## balanced reaction Ru(PF3)5(g) + 15 H2(g) ⟶ Ru(s) + 15 HF(g) + 5 PH3(g)
r²SCAN+rVV10//rev-vdW-DF2 results
remark: this method missed its lab check, putting depositions too far uphill
ΔE_el for the reaction: 10.50 eV
free energy change of the reaction at 200 °C, 1 bar of each gas: 7.05 eV
free energy change of the reaction at 300 °C, 1 bar of each gas: 6.14 eV
free energy change of the reaction at 400 °C, 1 bar of each gas: 5.26 eV